## gaseous GeMe3(NiPr2), name: (diisopropylamino)trimethylgermane
B2GP-PLYP-D3(BJ)//ωB97X-D3(BJ) results
remark: not checked against measurements
vertical IP: 7.34 eV
adiabatic ionization potential: 6.92 eV

## gaseous GeCl3(hfac), name: trichloro(hexafluoroacetylacetonato)germane
r2SCAN-D4//ωB97X-D3(BJ) results
remark: not checked against measurements
vertical IP: 10.08 eV
adiabatic ionization potential: 9.67 eV
electron affinity (vertical): 1.82 eV
adiabatic electron affinity: 3.04 eV
vertical detachment energy (VDE) of the anion: 3.52 eV